Simulation summary

According to r²SCAN, Ga3InO6 (P-1) has an energy to create one oxygen vacancy on a crystal facet of 4.16 eV. At the r²SCAN level, TiHf3O8 (I-42m) shows an energy to create one oxygen vacancy on a crystal facet of 6.02 eV. At the r2SCAN+U with 0 eV on W level, ferberite (WFeO4) (P2/c) (element: O, u: W 0) shows an energy to create one oxygen vacancy on a crystal facet of 5.30 eV. At the r2SCAN+U level, WNiBa2O6 (Fm-3m) shows an energy to create one oxygen vacancy on a crystal facet of 3.20 eV. According to r²SCAN, Hf3Pb4TeO13 (R3m) has an energy to create one oxygen vacancy on a crystal facet of 0.49 eV. At the r2SCAN+U level, W2CuLi2O8 (P-1) (element: O, face: (0 1 0)) shows an energy to create one oxygen vacancy on a crystal facet of 2.38 eV. At the r2SCAN+U level, double perovskite Ba2MnWO6 (Fm-3m) shows an energy to create one oxygen vacancy on a crystal facet of 4.54 eV. According to r²SCAN, Ce3GeO8 (I-42m) has an energy to create one oxygen vacancy on a crystal facet of 2.18 eV. According to r2SCAN+U, rock-salt NiO has an energy to create one oxygen vacancy on a crystal facet of 4.76 eV. According to r2SCAN+U, Co3Fe4P6O24 (P-1) has an energy to create one oxygen vacancy on a crystal facet of 4.39 eV. At the r²SCAN level, W2ScCuO8 (P2/c) (element: O) shows an energy to create one oxygen vacancy on a crystal facet of 4.35 eV. At the r2SCAN+U level, MoVO2 (Pc) shows an energy to create one oxygen vacancy on a crystal facet of 5.23 eV. According to r²SCAN, VNa2O3 (C2/m) (element: O) has an energy to create one oxygen vacancy on a crystal facet of 5.04 eV. At the r2SCAN+U level, VSc3O6 (R-3) shows an energy to create one oxygen vacancy on a crystal facet of 5.49 eV. At the r²SCAN level, Lu2WO6 (P2/c) shows an energy to create one oxygen vacancy on a crystal facet of 4.25 eV. According to r2SCAN+U, columbite Nb2MnO6 has an energy to create one oxygen vacancy on a crystal facet of 5.46 eV. At the r²SCAN level, Ba3SiO5 (I4/mcm) (element: O, face: (1 0 0)) shows an energy to create one oxygen vacancy on a crystal facet of 5.97 eV. At the r2SCAN+U level, CaZnGeO4 (Pnma) shows an energy to create one oxygen vacancy on a crystal facet of 3.46 eV. At the r²SCAN level, SnBa3O4 (Pmn2_1) shows an energy to create one oxygen vacancy on a crystal facet of 4.20 eV. At the r2SCAN+U with 3 eV on V level, MgV2O5 (Cmcm) (element: O, u: V 3) shows an energy to create one oxygen vacancy on a crystal facet of 2.43 eV. At the r²SCAN level, inverse trirutile WCr2O6 (element: O, face: (1 1 0)) shows an energy to create one oxygen vacancy on a crystal facet of 3.00 eV. According to r²SCAN, Bi6MoO12 (R-3) has an energy to create one oxygen vacancy on a crystal facet of 3.07 eV. According to r2SCAN+U, BaFe2(PO4)2 (P21/c) has an energy to create one oxygen vacancy on a crystal facet of 4.61 eV. At the r2SCAN+U level, W5Li7O16 (P-1) (element: O) shows an energy to create one oxygen vacancy on a crystal facet of 4.49 eV. According to r2SCAN+U, orthorhombic TiCaO3 (Pnma) (element: O, face: (0 0 1)) has an energy to create one oxygen vacancy on a crystal facet of 5.81 eV. According to r²SCAN, perovskite BiSrO3 has an energy to create one oxygen vacancy on a crystal facet of 0.67 eV. According to r2SCAN+U with 0 eV on W, NiWO4 (P2/c) (element: O, u: W 0) has an energy to create one oxygen vacancy on a crystal facet of 5.15 eV. At the r2SCAN+U level, Mo6BaO10 (Pnma) shows an energy to create one oxygen vacancy on a crystal facet of 3.67 eV. At the r²SCAN level, Cr2MnLi3O6 (P-1) shows an energy to create one oxygen vacancy on a crystal facet of 4.78 eV. According to r2SCAN+U, V2La5O12 (C2) has an energy to create one oxygen vacancy on a crystal facet of 3.61 eV. At the r²SCAN level, CaLaGa3O7 (P21) shows an energy to create one oxygen vacancy on a crystal facet of 3.21 eV. At the r²SCAN level, TaLiO2 (P6_3/mmc) shows an energy to create one oxygen vacancy on a crystal facet of 5.88 eV.